Simulation summary

compound & space group & case & functional & remark & surface energy σ [J/m^2] \\
\hline
CuPtSn$_2$ & #164 & (10-10) surface, 7.0 Å thick film & LDA & - & 1.1 \\
chalcopyrite CdSnAs2 & I-42d & (110) surface, 6.5 Å film & PBEsol & - & 0.6 \\
MgHgO2 & P3m1 & (11-20) surface, 10.1 Å film & MACE-MPA-0+D3(BJ) (machine-learned potential) & - & 0.6 \\
FeHfSi & #62 & (010) surface, 5.9 Å thick film & PET-OMat-S (machine-learned potential) & - & 2.4 \\
CuAu-type NiPt & - & (110) surface, 9.6 Å thick film & SevenNet-l3i5 (machine-learned potential) & - & 2.0 \\
rock-salt PbSe & #225 & (001) surface, 15.4 Å thick film & SCAN & - & 0.3 \\
Co$_2$MoTa$_3$ & #42 & (110) surface, 8.5 Å thick film & EAM (force field) & - & 2.2 \\
GeO$_4$Ti & #44 & (100) surface, 3.7 Å thick film & PET-OMat-S (machine-learned potential) & - & 0.3 \\
ordered PbS$_{0.5}$Se$_{0.5}$ & #31 & (100) surface, 8.6 Å thick film & LDA & doubtful: it includes the strain energy of another functional's geometry & 0.4 \\
NbNiO$_4$ & #13 & (001) surface, 9.9 Å thick film & PBEsol & - & 1.1 \\
CoNiPd & #156 & (11-20) surface, 6.5 Å thick film & PBEsol & - & 2.2 \\
ordered Ge$_{0.5}$Si$_{0.5}$O$_2$ & #65 & (010) surface, 6.1 Å thick film & rigid-ion Morse (force field) & - & 1.7 \\